{"formula": "monoclinic Hf5MnSb2", "sg": "C2/c", "case": "neutral vacant Hf site (Va_{Hf}) (15-fold site), 32-atom cell", "xc": "GGA-PBEsol", "remark": "doubtful", "total magnetization of the cell [μ_B]": 2.136}
{"formula": "CsMnCrF6", "sg": "P312", "case": "neutral Mn interstitial, 27-atom cell", "xc": "TASK", "total magnetization of the cell [μ_B]": 31, "largest single-site spin moment (m_max) [μ_B]": 4.688}
{"formula": "trigonal Ba3SrTa2O9", "sg": "P-3m1", "case": "Cs substituting for Ba (Cs_{Ba}) (12-fold site), 11.1% Cs", "xc": "r²SCAN+D3(BJ)", "total magnetization of the cell [μ_B]": 1, "largest single-site spin moment (m_max) [μ_B]": 0.115}
{"formula": "cubic Cs3SO4F", "sg": "P-43m", "case": "neutral interstitial H atom (H_{i}), 36-atom cell", "xc": "BLYP", "total magnetization of the cell [μ_B]": 1}